Computed values

Compound  Space group  Case  Theory  Remark  Result
gallium arsenide  -  Ni interstitial (Ni_i), most stable configuration of each charge state  HSE  -  change in defect formation energy at -1.5% volumetric strain under hydrostatic deformation, charge state 0 47 meV; change in defect formation energy at +1.5% volumetric strain under hydrostatic deformation, charge state 0 -44 meV; strain-induced change in formation energy of the defect in charge state 0, most favourable orientation, (001) biaxial strain of -2% 72 meV; strain-induced change in formation energy of the defect in charge state 0, most favourable orientation, (001) biaxial strain of +2% -68 meV; strain-induced shift in formation energy for the lowest-energy defect orientation, uniaxial stress along [110], -1% strain, q = 0 9 meV; strain-induced shift in formation energy for the lowest-energy defect orientation, uniaxial stress along [110], +1% strain, q = 0 -27 meV
CuAu-I ordered In0.5Ga0.5As  -  substitutional Cr impurity at the Ga site (CrGa), ordered alloy, ground-state structure in each charge state  HSE  not checked against measurements  change in defect formation energy at -1.5% volumetric strain under hydrostatic deformation, charge state -1, Fermi level at the VBM 16 meV; change in defect formation energy at +1.5% volumetric strain under hydrostatic deformation, charge state -1, Fermi level at the VBM -17 meV; strain-induced shift in formation energy under -2% in-plane biaxial strain on (001), q = -1, EF = E_VBM 98 meV; strain-induced shift in formation energy under +2% in-plane biaxial strain on (001), q = -1, EF = E_VBM -144 meV; change in defect formation energy at -1% strain under uniaxial stress along [100] of the tetragonal cell for charge state -1, most favorable orientation, Fermi level at the VBM -14 meV; change in defect formation energy at +1% strain under uniaxial stress along [100] of the tetragonal cell for charge state -1, most favorable orientation, Fermi level at the VBM -62 meV
diamond-cubic Ge  Fd-3m  Al on Ge's site next to S on Ge's site, in its lowest form at each charge  HSE  -  change in defect formation energy at -1.5% volumetric strain under hydrostatic deformation, charge state -1, Fermi level at the VBM 16 meV; change in defect formation energy at +1.5% volumetric strain under hydrostatic deformation, charge state -1, Fermi level at the VBM -24 meV; change in defect formation energy at -2% biaxial strain in the (001) plane, most favorable orientation, charge state -1, Fermi level at the VBM -169 meV; strain-induced shift in formation energy for the lowest-energy defect orientation, uniaxial stress along [110], -1% strain, q = -1, EF = E_VBM -108 meV; strain-induced shift in formation energy for the lowest-energy defect orientation, uniaxial stress along [110], +1% strain, q = -1, EF = E_VBM -112 meV
alpha-Al2O3  R-3c  Ga on Al's site next to N on O's site, in its lowest form at each charge  HSE  not checked against measurements  change in defect formation energy at -1.5% volumetric strain under hydrostatic deformation, charge state -1, Fermi level at the VBM 148 meV; change in defect formation energy at +1.5% volumetric strain under hydrostatic deformation, charge state -1, Fermi level at the VBM -145 meV; strain-induced shift in formation energy under -2% in-plane biaxial strain on (001), q = -1, EF = E_VBM 289 meV; strain-induced shift in formation energy under +2% in-plane biaxial strain on (001), q = -1, EF = E_VBM -486 meV; strain-induced shift in formation energy for the lowest-energy defect orientation, uniaxial stress along [100], -1% strain, q = -1, EF = E_VBM 39 meV; strain-induced shift in formation energy for the lowest-energy defect orientation, uniaxial stress along [100], +1% strain, q = -1, EF = E_VBM -96 meV
rhombohedral AlLaO3  -  bismuth-on-aluminum substitution, energetically preferred configuration in each charge state  HSE  rough, as the host's stress is far from linear; not checked against measurements  change in defect formation energy at -1.5% volumetric strain under hydrostatic deformation, charge state +2, Fermi level at the VBM 373 meV; change in defect formation energy at +1.5% volumetric strain under hydrostatic deformation, charge state +2, Fermi level at the VBM -358 meV; strain-induced shift in formation energy under +2% in-plane biaxial strain on (001), q = +2, EF = E_VBM -598 meV; strain-induced shift in formation energy for charge state q = +2 with EF at the valence band maximum, uniaxial stress along [100], ε = -1% 246 meV; strain-induced shift in formation energy for charge state q = +2 with EF at the valence band maximum, uniaxial stress along [100], ε = +1% -29 meV
monoclinic hafnia  -  substitutional Nb impurity at the Hf site (NbHf), most stable configuration of each charge state  HSE  the supercell may bias an open shell's anisotropy; not checked against measurements  change in defect formation energy at -1.5% volumetric strain under hydrostatic deformation, charge state 0 -27 meV; change in defect formation energy at +1.5% volumetric strain under hydrostatic deformation, charge state 0 31 meV; change in defect formation energy at -2% biaxial strain in the (001) plane for charge state 0 -91 meV; change in defect formation energy at +2% biaxial strain in the (001) plane for charge state 0 65 meV; formation energy relative to the unstrained crystal at -1% strain under [100] uniaxial stress, defect charge 0 -10 meV; formation energy relative to the unstrained crystal at +1% strain under [100] uniaxial stress, defect charge 0 9 meV
cubic Sc2O3  Ia-3  Mg on Sc's site next to N on O's site, in its lowest form at each charge  HSE  the supercell may bias an open shell's anisotropy; not checked against measurements  change in defect formation energy at -1.5% volumetric strain under hydrostatic deformation, charge state +1, Fermi level at the VBM 23 meV; change in defect formation energy at +1.5% volumetric strain under hydrostatic deformation, charge state +1, Fermi level at the VBM -30 meV; change in defect formation energy at +2% biaxial strain in the (001) plane, most favorable orientation, charge state +1, Fermi level at the VBM -64 meV; strain-induced shift in formation energy for the lowest-energy defect orientation, uniaxial stress along [110], -1% strain, q = +1, EF = E_VBM -66 meV; strain-induced shift in formation energy for the lowest-energy defect orientation, uniaxial stress along [110], +1% strain, q = +1, EF = E_VBM -23 meV
cuprite (copper(I) oxide)  -  substitutional Zn impurity at the Cu site adjacent to a substitutional Zn impurity at the Cu site (ZnCu–ZnCu), most stable configuration of each charge state  HSE  the supercell may bias an open shell's anisotropy; not checked against measurements  change in defect formation energy at -1.5% volumetric strain under hydrostatic deformation, charge state +1, Fermi level at the VBM 65 meV; change in defect formation energy at +1.5% volumetric strain under hydrostatic deformation, charge state +1, Fermi level at the VBM -68 meV; change in defect formation energy at -2% biaxial strain in the (001) plane, most favorable orientation, charge state +1, Fermi level at the VBM 48 meV; change in defect formation energy at +2% biaxial strain in the (001) plane, most favorable orientation, charge state +1, Fermi level at the VBM 24 meV; strain-induced shift in formation energy for the lowest-energy defect orientation, uniaxial stress along [110], -1% strain, q = +1, EF = E_VBM 22 meV; strain-induced shift in formation energy for the lowest-energy defect orientation, uniaxial stress along [110], +1% strain, q = +1, EF = E_VBM 1 meV
rutile germania  -  substitutional Al impurity at the Ge site adjacent to a substitutional Ga impurity at the Ge site (AlGe–GaGe), most stable configuration of each charge state  HSE  the pair may not be bound; not checked against measurements  change in defect formation energy at -1.5% volumetric strain under hydrostatic deformation, charge state -2, Fermi level at the VBM 93 meV; change in defect formation energy at +1.5% volumetric strain under hydrostatic deformation, charge state -2, Fermi level at the VBM -92 meV; strain-induced shift in formation energy under -2% in-plane biaxial strain on (001), q = -2, EF = E_VBM 186 meV; strain-induced shift in formation energy under +2% in-plane biaxial strain on (001), q = -2, EF = E_VBM -144 meV; strain-induced shift in formation energy for charge state q = -2 with EF at the valence band maximum, uniaxial stress along [100], ε = -1% 36 meV; strain-induced shift in formation energy for charge state q = -2 with EF at the valence band maximum, uniaxial stress along [100], ε = +1% -11 meV
3C-silicon carbide  F-43m  substitutional B impurity at the Si site adjacent to a C-on-Si antisite (BSi–CSi), most stable configuration of each charge state  HSE  not checked against measurements  change in defect formation energy at -1.5% volumetric strain under hydrostatic deformation, charge state +1, Fermi level at the VBM -286 meV; change in defect formation energy at +1.5% volumetric strain under hydrostatic deformation, charge state +1, Fermi level at the VBM 271 meV; change in defect formation energy at -2% biaxial strain in the (001) plane, most favorable orientation, charge state +1, Fermi level at the VBM -639 meV; change in defect formation energy at +2% biaxial strain in the (001) plane, most favorable orientation, charge state +1, Fermi level at the VBM 518 meV; strain-induced shift in formation energy for the lowest-energy defect orientation, uniaxial stress along [110], -1% strain, q = +1, EF = E_VBM -109 meV; strain-induced shift in formation energy for the lowest-energy defect orientation, uniaxial stress along [110], +1% strain, q = +1, EF = E_VBM 79 meV
aluminum nitride  -  substitutional Be impurity at the Al site adjacent to a H interstitial (Be_Al–H_i), most stable configuration of each charge state  HSE  not checked against measurements  change in defect formation energy at -1.5% volumetric strain under hydrostatic deformation, charge state 0 -2 meV; change in defect formation energy at +1.5% volumetric strain under hydrostatic deformation, charge state 0 -2 meV; change in defect formation energy at -2% biaxial strain in the (001) plane for charge state 0 -222 meV; change in defect formation energy at +2% biaxial strain in the (001) plane for charge state 0 184 meV; strain-induced shift in formation energy for the lowest-energy defect orientation, uniaxial stress along [100], -1% strain, q = 0 -37 meV; strain-induced shift in formation energy for the lowest-energy defect orientation, uniaxial stress along [100], +1% strain, q = 0 35 meV
gallium phosphide  -  substitutional N impurity at the P site adjacent to a Ga vacancy (NP–VGa), most stable configuration of each charge state  HSE  not checked against measurements  change in defect formation energy at -1.5% volumetric strain under hydrostatic deformation, charge state -1, Fermi level at the VBM -197 meV; change in defect formation energy at +1.5% volumetric strain under hydrostatic deformation, charge state -1, Fermi level at the VBM 170 meV; change in defect formation energy at -2% biaxial strain in the (001) plane, most favorable orientation, charge state -1, Fermi level at the VBM -451 meV; change in defect formation energy at +2% biaxial strain in the (001) plane, most favorable orientation, charge state -1, Fermi level at the VBM 54 meV; strain-induced shift in formation energy for the lowest-energy defect orientation, uniaxial stress along [110], -1% strain, q = -1, EF = E_VBM -191 meV; strain-induced shift in formation energy for the lowest-energy defect orientation, uniaxial stress along [110], +1% strain, q = -1, EF = E_VBM -21 meV
cubic boron nitride  F-43m  substitutional C impurity at the B site adjacent to a substitutional C impurity at the B site (CB–CB), most stable configuration of each charge state  HSE  not checked against measurements  change in defect formation energy at -1.5% volumetric strain under hydrostatic deformation, charge state +1, Fermi level at the VBM -5 meV; change in defect formation energy at +1.5% volumetric strain under hydrostatic deformation, charge state +1, Fermi level at the VBM 4 meV; change in defect formation energy at -2% biaxial strain in the (001) plane, most favorable orientation, charge state +1, Fermi level at the VBM 60 meV; change in defect formation energy at +2% biaxial strain in the (001) plane, most favorable orientation, charge state +1, Fermi level at the VBM 130 meV; strain-induced shift in formation energy for the lowest-energy defect orientation, uniaxial stress along [110], -1% strain, q = +1, EF = E_VBM -26 meV; strain-induced shift in formation energy for the lowest-energy defect orientation, uniaxial stress along [110], +1% strain, q = +1, EF = E_VBM -48 meV
zinc oxide  -  substitutional Ag impurity at the Zn site adjacent to a substitutional F impurity at the O site (AgZn–FO), most stable configuration of each charge state  HSE  not checked against measurements  change in defect formation energy at -1.5% volumetric strain under hydrostatic deformation, charge state +1, Fermi level at the VBM 154 meV; change in defect formation energy at +1.5% volumetric strain under hydrostatic deformation, charge state +1, Fermi level at the VBM -153 meV; strain-induced shift in formation energy under -2% in-plane biaxial strain on (001), q = +1, EF = E_VBM 360 meV; strain-induced shift in formation energy under +2% in-plane biaxial strain on (001), q = +1, EF = E_VBM -386 meV; strain-induced shift in formation energy for the lowest-energy defect orientation, uniaxial stress along [100], -1% strain, q = +1, EF = E_VBM 55 meV; strain-induced shift in formation energy for the lowest-energy defect orientation, uniaxial stress along [100], +1% strain, q = +1, EF = E_VBM -64 meV
silicon  -  substitutional In atom adjacent to a substitutional Pt atom (InSi–PtSi), most stable configuration of each charge state  HSE  the spin is unsure  change in defect formation energy at -1.5% volumetric strain under hydrostatic deformation, charge state -1, Fermi level at the VBM 84 meV; change in defect formation energy at +1.5% volumetric strain under hydrostatic deformation, charge state -1, Fermi level at the VBM -84 meV; change in defect formation energy at -2% biaxial strain in the (001) plane, most favorable orientation, charge state -1, Fermi level at the VBM -154 meV; change in defect formation energy at +2% biaxial strain in the (001) plane, most favorable orientation, charge state -1, Fermi level at the VBM -472 meV; strain-induced shift in formation energy for the lowest-energy defect orientation, uniaxial stress along [110], -1% strain, q = -1, EF = E_VBM -109 meV; strain-induced shift in formation energy for the lowest-energy defect orientation, uniaxial stress along [110], +1% strain, q = -1, EF = E_VBM -205 meV
low quartz (silica)  -  substitutional Ga impurity at the Si site adjacent to a substitutional Sn impurity at the Si site (GaSi–SnSi), most stable configuration of each charge state  HSE  the pair may not be bound; not checked against measurements  change in defect formation energy at -1.5% volumetric strain under hydrostatic deformation, charge state -1, Fermi level at the VBM 71 meV; change in defect formation energy at +1.5% volumetric strain under hydrostatic deformation, charge state -1, Fermi level at the VBM -67 meV; strain-induced shift in formation energy under -2% in-plane biaxial strain on (001), q = -1, EF = E_VBM 206 meV; strain-induced shift in formation energy under +2% in-plane biaxial strain on (001), q = -1, EF = E_VBM -204 meV; strain-induced shift in formation energy for the lowest-energy defect orientation, uniaxial stress along [100], -1% strain, q = -1, EF = E_VBM 22 meV; strain-induced shift in formation energy for the lowest-energy defect orientation, uniaxial stress along [100], +1% strain, q = -1, EF = E_VBM -90 meV
β-gallium(III) oxide  C2/m  substitutional Be impurity at the Ga site adjacent to a substitutional F impurity at the O site (BeGa–FO), most stable configuration of each charge state  HSE  the supercell may bias an open shell's anisotropy; not checked against measurements  change in defect formation energy at -1.5% volumetric strain under hydrostatic deformation, charge state +1, Fermi level at the VBM -81 meV; change in defect formation energy at +1.5% volumetric strain under hydrostatic deformation, charge state +1, Fermi level at the VBM 73 meV; strain-induced shift in formation energy under -2% in-plane biaxial strain on (001), q = +1, EF = E_VBM -96 meV; strain-induced shift in formation energy under +2% in-plane biaxial strain on (001), q = +1, EF = E_VBM 139 meV; strain-induced shift in formation energy for charge state q = +1 with EF at the valence band maximum, uniaxial stress along [100], ε = -1% 7 meV; strain-induced shift in formation energy for charge state q = +1 with EF at the valence band maximum, uniaxial stress along [100], ε = +1% -10 meV
beta-Si3N4  P63/m  Mg on Si's site next to Ti on Si's site, in its lowest form at each charge  HSE  not checked against measurements  change in defect formation energy at -1.5% volumetric strain under hydrostatic deformation, charge state -2, Fermi level at the VBM 408 meV; change in defect formation energy at +1.5% volumetric strain under hydrostatic deformation, charge state -2, Fermi level at the VBM -407 meV; strain-induced shift in formation energy under -2% in-plane biaxial strain on (001), q = -2, EF = E_VBM 568 meV; strain-induced shift in formation energy under +2% in-plane biaxial strain on (001), q = -2, EF = E_VBM -680 meV; strain-induced shift in formation energy for the lowest-energy defect orientation, uniaxial stress along [100], -1% strain, q = -2, EF = E_VBM 52 meV; strain-induced shift in formation energy for the lowest-energy defect orientation, uniaxial stress along [100], +1% strain, q = -2, EF = E_VBM -122 meV
ZrSiO4  I41/amd  P on Si's site next to Y on Zr's site, in its lowest form at each charge  HSE  the pair may not be bound; not checked against measurements  change in defect formation energy at -1.5% volumetric strain under hydrostatic deformation, charge state -2, Fermi level at the VBM 290 meV; change in defect formation energy at +1.5% volumetric strain under hydrostatic deformation, charge state -2, Fermi level at the VBM -301 meV; strain-induced shift in formation energy under -2% in-plane biaxial strain on (001), q = -2, EF = E_VBM 356 meV; strain-induced shift in formation energy under +2% in-plane biaxial strain on (001), q = -2, EF = E_VBM -368 meV; strain-induced shift in formation energy for the lowest-energy defect orientation, uniaxial stress along [100], -1% strain, q = -2, EF = E_VBM 79 meV; strain-induced shift in formation energy for the lowest-energy defect orientation, uniaxial stress along [100], +1% strain, q = -2, EF = E_VBM -85 meV
MgO  Fm-3m  Li on Mg's site next to Na on Mg's site, in its lowest form at each charge  HSE  the supercell may bias an open shell's anisotropy; not checked against measurements  change in defect formation energy at -1.5% volumetric strain under hydrostatic deformation, charge state 0 97 meV; change in defect formation energy at +1.5% volumetric strain under hydrostatic deformation, charge state 0 -102 meV; strain-induced change in formation energy of the defect in charge state 0, most favourable orientation, (001) biaxial strain of -2% 160 meV; strain-induced change in formation energy of the defect in charge state 0, most favourable orientation, (001) biaxial strain of +2% -202 meV; strain-induced shift in formation energy for the lowest-energy defect orientation, uniaxial stress along [110], -1% strain, q = 0 -1 meV; strain-induced shift in formation energy for the lowest-energy defect orientation, uniaxial stress along [110], +1% strain, q = 0 -93 meV
zinc telluride  -  substitutional Ni impurity at the Zn site (NiZn), most stable configuration of each charge state  HSE  not checked against measurements  change in defect formation energy at -1.5% volumetric strain under hydrostatic deformation, charge state 0 -16 meV; change in defect formation energy at +1.5% volumetric strain under hydrostatic deformation, charge state 0 16 meV; strain-induced change in formation energy of the defect in charge state 0, most favourable orientation, (001) biaxial strain of -2% -36 meV; strain-induced change in formation energy of the defect in charge state 0, most favourable orientation, (001) biaxial strain of +2% -6 meV; strain-induced shift in formation energy for the lowest-energy defect orientation, uniaxial stress along [110], -1% strain, q = 0 -14 meV; strain-induced shift in formation energy for the lowest-energy defect orientation, uniaxial stress along [110], +1% strain, q = 0 -14 meV
cubic diamond (carbon)  -  substitutional Mg atom adjacent to a H interstitial (Mg_C–H_i), most stable configuration of each charge state  HSE  -  change in defect formation energy at -1.5% volumetric strain under hydrostatic deformation, charge state 0 560 meV; change in defect formation energy at +1.5% volumetric strain under hydrostatic deformation, charge state 0 -554 meV; strain-induced change in formation energy of the defect in charge state 0, most favourable orientation, (001) biaxial strain of -2% 1158 meV; strain-induced change in formation energy of the defect in charge state 0, most favourable orientation, (001) biaxial strain of +2% -1405 meV; strain-induced shift in formation energy for the lowest-energy defect orientation, uniaxial stress along [110], -1% strain, q = 0 223 meV; strain-induced shift in formation energy for the lowest-energy defect orientation, uniaxial stress along [110], +1% strain, q = 0 -400 meV
wurtzite GaN  P63mc  Sc on Ga's site next to interstitial H, in its lowest form at each charge  HSE  not checked against measurements  change in defect formation energy at -1.5% volumetric strain under hydrostatic deformation, charge state -1, Fermi level at the VBM 171 meV; change in defect formation energy at +1.5% volumetric strain under hydrostatic deformation, charge state -1, Fermi level at the VBM -168 meV; strain-induced shift in formation energy under -2% in-plane biaxial strain on (001), q = -1, EF = E_VBM 248 meV; strain-induced shift in formation energy under +2% in-plane biaxial strain on (001), q = -1, EF = E_VBM -421 meV; strain-induced shift in formation energy for the lowest-energy defect orientation, uniaxial stress along [100], -1% strain, q = -1, EF = E_VBM 2 meV; strain-induced shift in formation energy for the lowest-energy defect orientation, uniaxial stress along [100], +1% strain, q = -1, EF = E_VBM -87 meV
anatase TiO2  I41/amd  Al on Ti's site next to Y on Ti's site, in its lowest form at each charge  HSE  not checked against measurements  change in defect formation energy at -1.5% volumetric strain under hydrostatic deformation, charge state 0 282 meV; change in defect formation energy at +1.5% volumetric strain under hydrostatic deformation, charge state 0 -294 meV; change in defect formation energy at -2% biaxial strain in the (001) plane for charge state 0 5 meV; strain-induced shift in formation energy for the lowest-energy defect orientation, uniaxial stress along [100], -1% strain, q = 0 -36 meV; strain-induced shift in formation energy for the lowest-energy defect orientation, uniaxial stress along [100], +1% strain, q = 0 -43 meV
baddeleyite (zirconium dioxide)  -  substitutional Al impurity at the Zr site adjacent to a substitutional Al impurity at the Zr site (AlZr–AlZr), most stable configuration of each charge state  HSE  not checked against measurements  change in defect formation energy at -1.5% volumetric strain under hydrostatic deformation, charge state 0 -178 meV; change in defect formation energy at +1.5% volumetric strain under hydrostatic deformation, charge state 0 149 meV; change in defect formation energy at -2% biaxial strain in the (001) plane for charge state 0 -832 meV; change in defect formation energy at +2% biaxial strain in the (001) plane for charge state 0 530 meV; formation energy relative to the unstrained crystal at -1% strain under [100] uniaxial stress, defect charge 0 -81 meV; formation energy relative to the unstrained crystal at +1% strain under [100] uniaxial stress, defect charge 0 74 meV
indium phosphide  -  substitutional Re impurity at the In site (ReIn), most stable configuration of each charge state  HSE  -  change in defect formation energy at -1.5% volumetric strain under hydrostatic deformation, charge state +2, Fermi level at the VBM -44 meV; change in defect formation energy at +1.5% volumetric strain under hydrostatic deformation, charge state +2, Fermi level at the VBM 41 meV; strain-induced shift in formation energy under -2% in-plane biaxial strain on (001), q = +2, EF = E_VBM 82 meV; strain-induced shift in formation energy under +2% in-plane biaxial strain on (001), q = +2, EF = E_VBM 295 meV; strain-induced shift in formation energy for charge state q = +2 with EF at the valence band maximum, uniaxial stress along [110], ε = -1% 88 meV; strain-induced shift in formation energy for charge state q = +2 with EF at the valence band maximum, uniaxial stress along [110], ε = +1% 76 meV
wurtzite beryllium oxide  -  substitutional B impurity at the Be site adjacent to a substitutional F impurity at the O site (BBe–FO), most stable configuration of each charge state  HSE  not checked against measurements  change in defect formation energy at -1.5% volumetric strain under hydrostatic deformation, charge state 0 112 meV; change in defect formation energy at +1.5% volumetric strain under hydrostatic deformation, charge state 0 -112 meV; change in defect formation energy at -2% biaxial strain in the (001) plane for charge state 0 247 meV; change in defect formation energy at +2% biaxial strain in the (001) plane for charge state 0 -289 meV; strain-induced shift in formation energy for the lowest-energy defect orientation, uniaxial stress along [100], -1% strain, q = 0 -48 meV; strain-induced shift in formation energy for the lowest-energy defect orientation, uniaxial stress along [100], +1% strain, q = 0 -135 meV